First-principles data

WFe2B4 [Immm] by DFT-r2SCAN → Im ε_inter at ħω = 3 eV 16, Im ε_inter at ħω = 5 eV 10
Ru2Si [Pnma, no. 62] by DFT-HSE06 → calculated band gap 0.00 eV